| Compound | Symmetry | Case | Theory | Remark | E_form [eV] |
|---|---|---|---|---|---|
| α-GeTe | R3m | neutral vacancy on the tellurium sublattice, 32-atom supercell at +1% equibiaxial strain parallel to (0001), Te-rich growth conditions | MACE-MPA-0 (machine-learned potential) | doubtful: it relaxed to a cell whose proportions differ from the given one's by over 8% | 1.89 |
| Hf2GeSiO8 | I-4 | neutral silicon on the hafnium site (site 2 of 2), 24-atom simulation cell, with respect to the elemental phases | SevenNet-l3i5 (machine-learned potential) | - | 6.64 |
| WMoS2Se2 | P3m1 | neutral vacancy on the selenium sublattice (next to 3 W), 24-atom simulation cell, with respect to the elemental phases | PET-MAD-S 1.6+D3(BJ) (machine-learned potential) | - | 3.22 |
| Na2MnCoAs2 | P-4m2 | neutral vacancy on the manganese sublattice, 24-atom simulation cell, with respect to the elemental phases | optB88-vdW | doubtful: it includes the strain energy of another functional's geometry | 0.47 |